Q: What does PET-OMat-S (machine-learned potential) give for Ni$_{3}$Ge (P6$_{3}$/mmc) (-1.2% uniaxial strain along [1-100])?
A: The energy relative to the unstrained structure is 1.132 meV per atom and the uniaxial stress σ (positive in tension) is -2.670 GPa.

Task: estimate the PET-OMat-S (machine-learned potential) result for LuY$_{3}$Ba$_{4}$O$_{10}$ (Cm) (-3% biaxial strain in the (010) plane, other dimensions held).
Answer: energy relative to the unstrained structure 22.48 meV per atom and average in-plane normal stress (+ tensile, − compressive) -6.853 GPa